Simulation summary

Q: What does r²SCAN with spin–orbit coupling give for holes in arsenopyrite-type RhP2 [P21/c] (remark: The undoped crystal's own electrons and holes change the coefficient by 10 μV/K or more up to 10¹⁹ per cm³ at 600 K and up to 10¹⁹ at 900 K, and the second set's often at heavier doping and lower temperature too. Those values hang on the gap, and on giving electrons and holes the same relaxation time. r2SCAN usually makes a gap too narrow. HSE06 gives these bands a gap of 0.81 eV)?
A: The Seebeck coefficient S at T = 600 K and doping concentration 1e+18 cm⁻³ is 404 μV/K, the Seebeck coefficient S at T = 600 K and doping concentration 1e+19 cm⁻³ is 428 μV/K, the Seebeck coefficient S at T = 600 K and doping concentration 1e+20 cm⁻³ is 248 μV/K and the Seebeck coefficient S at T = 600 K and doping concentration 1e+21 cm⁻³ is 86 μV/K.

Task: estimate the HSE06 with spin–orbit coupling result for hole carriers in Sb2O8STe [P-1, #2].
Answer: Seebeck coefficient S at T = 600 K and doping concentration 1e+18 cm⁻³ 685 μV/K, Seebeck coefficient S at T = 600 K and doping concentration 1e+19 cm⁻³ 487 μV/K, Seebeck coefficient S at T = 600 K and doping concentration 1e+20 cm⁻³ 294 μV/K and Seebeck coefficient S at T = 600 K and doping concentration 1e+21 cm⁻³ 125 μV/K

Q: What does HSE06 with spin–orbit coupling give for hole carriers in Al2BaSi2O8 [P2_1/c, #14] (remark: The holes are so heavy that they may hop rather than move in bands, which the calculation assumes)?
A: The Seebeck coefficient S at T = 600 K and doping concentration 1e+18 cm⁻³ is 838 μV/K, the Seebeck coefficient S at T = 600 K and doping concentration 1e+19 cm⁻³ is 639 μV/K, the Seebeck coefficient S at T = 600 K and doping concentration 1e+20 cm⁻³ is 441 μV/K and the Seebeck coefficient S at T = 600 K and doping concentration 1e+21 cm⁻³ is 244 μV/K.

Task: estimate the HSE06 result for hole carriers in ErNaS2 [R-3m, #166].
Answer: Seebeck coefficient S at T = 600 K and doping concentration 1e+18 cm⁻³ 693 μV/K, Seebeck coefficient S at T = 600 K and doping concentration 1e+19 cm⁻³ 495 μV/K, Seebeck coefficient S at T = 600 K and doping concentration 1e+20 cm⁻³ 303 μV/K and Seebeck coefficient S at T = 600 K and doping concentration 1e+21 cm⁻³ 138 μV/K